HSE06 run on double perovskite Ba2YSbO6 (Fm-3m), Sn substituting for Sb, 1 in 4 (remark: doubtful) finished: net spin magnetisation per cell = 1 μB
r2SCAN+rVV10 run on orthorhombic V2O5 (Pmmn, #59), Ir-on-vanadium substitution (Ir_V), 1 in every 8 substituted finished: net spin magnetisation per cell = 2 μB, max. atomic spin moment ms = 0.759 μB
optPBE-vdW run on HfZrS4 (C2/c), neutral Zr vacancy, 36-atom cell (remark: doubtful: the moment doesn't fit the electron count, so bands are partly filled on this k-mesh) finished: net spin magnetisation per cell = 0.629 μB, max. atomic spin moment ms = 0.172 μB
PBEsol+U run on hexagonal YInO3 (P63cm, #185), Fe-on-In substitution (Fe_In), 1 in every 6 substituted finished: net spin magnetisation per cell = 5 μB, max. atomic spin moment ms = 4.138 μB
PBEsol run on monoclinic GaAl7N7As (Pm, #6), neutral Al vacancy (V_Al) (site 1 of 7), cell size N_atoms = 32 (remark: doubtful: the moment doesn't fit the electron count, so bands are partly filled on this k-mesh) finished: net spin magnetisation per cell = 1.501 μB, max. atomic spin moment ms = 0.341 μB
HSE06 run on Ag2HgGeS2Se2 (C2), Al substituting for Hg, 1 in 4 (remark: doubtful) finished: net spin magnetisation per cell = 0.500 μB, max. atomic spin moment ms = 0.056 μB
AM05 run on rhombohedral CsLaTe2 (R-3m, #166), neutral La vacancy (V_La), cell size N_atoms = 28 finished: net spin magnetisation per cell = 2.998 μB, max. atomic spin moment ms = 0.205 μB
r²SCAN run on trigonal LiIO3 (P3, #143), neutral I vacancy (V_I), cell size N_atoms = 30 finished: net spin magnetisation per cell = 1 μB, max. atomic spin moment ms = 0.090 μB
r²SCAN run on RbLiBr2 (P4/nmm), Te substituting for Br (6-fold site), 1 in 16 finished: net spin magnetisation per cell = 1 μB, max. atomic spin moment ms = 0.502 μB
PBEsol run on trigonal Ru7Rh2Pt5 (P3m1, #156), Fe-on-Rh substitution (Fe_Rh) (next to 3 Pt, 6 Rh and 3 Ru), Fe doping level: 25% (remark: doubtful) finished: net spin magnetisation per cell = 2.068 μB
r²SCAN run on orthorhombic LuAlO3 (Imma, #74), neutral interstitial Li (Li_i), cell size N_atoms = 40 finished: net spin magnetisation per cell = 1 μB, max. atomic spin moment ms = 0.120 μB
SCAN+rVV10 run on rhombohedral ordered In0.2Al0.8As0.2Sb0.8 (R3m, #160), neutral antisite Al on the As sublattice (Al_As), cell size N_atoms = 70 (remark: doubtful: the moment doesn't fit the electron count, so bands are partly filled on this k-mesh) finished: net spin magnetisation per cell = 1 μB, max. atomic spin moment ms = 0.081 μB
LDA run on Hf2ZrS4Se2, neutral Se vacancy (V_Se) (next to 1 Hf and 2 Zr) in a sheet, cell size N_atoms = 27 (remark: doubtful: the moment doesn't fit the electron count, so bands are partly filled on this k-mesh) finished: net spin magnetisation per cell = 1.154 μB, max. atomic spin moment ms = 0.208 μB
optPBE-vdW run on Ag2MnF6 (C2/m), O substituting for F (site 2 of 2), 8.33% O finished: net spin magnetisation per cell = 5 μB, max. atomic spin moment ms = 2.716 μB
r²SCAN run on CdSnO3 (Pnma), V substituting for Sn, 1 in 8 finished: net spin magnetisation per cell = 1 μB, max. atomic spin moment ms = 0.871 μB
PBEsol run on monoclinic MgCdHgS3 (Cm, #8), neutral Hg vacancy (V_Hg) (site 2 of 2), cell size N_atoms = 24 (remark: doubtful: the moment doesn't fit the electron count, so bands are partly filled on this k-mesh) finished: net spin magnetisation per cell = 0.651 μB, max. atomic spin moment ms = 0.111 μB
PBEsol run on trigonal RbCdCrCl6 (P312, #149), Ti-on-Cr substitution (Ti_Cr), 1 in every 6 substituted finished: net spin magnetisation per cell = 16 μB, max. atomic spin moment ms = 2.730 μB
r2SCAN+rVV10 run on rhombohedral Ca4IrO6 (R-3c, #167), Si-on-O substitution (Si_O), 1 in every 24 substituted finished: net spin magnetisation per cell = 2 μB, max. atomic spin moment ms = 0.424 μB
rVV10+U run on orthorhombic Sr2SnO4 (Cmce, #64), Cd-on-Sn substitution (Cd_Sn), 1 in every 4 substituted finished: net spin magnetisation per cell = 1.991 μB, max. atomic spin moment ms = 0.246 μB
HSE06 run on monoclinic NaGaAs (C2/m, #12), neutral antisite Ga on the As sublattice (Ga_As), cell size N_atoms = 36 (remark: doubtful) finished: net spin magnetisation per cell = 0.250 μB, max. atomic spin moment ms = 0.034 μB
r²SCAN run on monoclinic ordered Ga0.8Al0.2P0.4Sb0.6 (Cm, #8), Se-on-P substitution (Se_P) (next to 1 Al and 3 Ga), 1 in every 6 substituted (remark: doubtful) finished: net spin magnetisation per cell = 0.375 μB, max. atomic spin moment ms = 0.035 μB
r2SCAN+rVV10 run on monoclinic As2O3 (C2, #5), Ge-on-As substitution (Ge_As), 1 in every 12 substituted finished: net spin magnetisation per cell = 1 μB, max. atomic spin moment ms = 0.139 μB
r2SCAN+D3(BJ) run on SnHfGe2O7 (C2), Ga substituting for Ge, 25% Ga finished: net spin magnetisation per cell = 1 μB, max. atomic spin moment ms = 0.217 μB
vdW-DF-cx run on monoclinic Li3TaO4 (P2/c, #13), P-on-O substitution (P_O) (5-fold site), 1 in every 16 substituted (remark: doubtful) finished: net spin magnetisation per cell = 0.110 μB, max. atomic spin moment ms = 0.062 μB
DSH run on MgZn2S3 (P31m), As substituting for S (next to 4 Zn), 1 in 18 finished: net spin magnetisation per cell = 1 μB, max. atomic spin moment ms = 0.307 μB
r2SCAN+D3(BJ) run on monoclinic Ga2AlP3 (Cm, #8), neutral Ga vacancy (V_Ga) (site 4 of 4), cell size N_atoms = 36 (remark: doubtful: the moment doesn't fit the electron count, so bands are partly filled on this k-mesh) finished: net spin magnetisation per cell = 2.816 μB, max. atomic spin moment ms = 0.294 μB
SCAN run on orthorhombic Ba2SrO3 (Fddd, #70), N-on-O substitution (N_O) (site 1 of 2), 1 in every 12 substituted finished: net spin magnetisation per cell = 1.001 μB
r2SCAN+D3(BJ) run on triclinic P2S7 (P-1, #2), neutral P vacancy (V_P) (site 1 of 2), cell size N_atoms = 36 finished: net spin magnetisation per cell = 1 μB, max. atomic spin moment ms = 0.312 μB
PBEsol run on LiCrBr4, neutral Cr vacancy (V_Cr) in a sheet, cell size N_atoms = 36 finished: net spin magnetisation per cell = 12 μB, max. atomic spin moment ms = 2.766 μB
r²SCAN run on tetragonal MgAg2GeS4 (I-4, #82), P-on-S substitution (P_S), 1 in every 16 substituted finished: net spin magnetisation per cell = 1 μB, max. atomic spin moment ms = 0.294 μB
vdW-DF2 run on orthorhombic Bi3NbO7 (C2221, #20), neutral Nb vacancy (V_Nb), cell size N_atoms = 44 finished: net spin magnetisation per cell = 1 μB, max. atomic spin moment ms = 0.128 μB
SOGGA11 run on monoclinic ordered SiS0.5Se1.5 (Cm, #8), Cl-on-Se substitution (Cl_Se) (site 3 of 3), 1 in every 18 substituted finished: net spin magnetisation per cell = 1.001 μB, max. atomic spin moment ms = 0.133 μB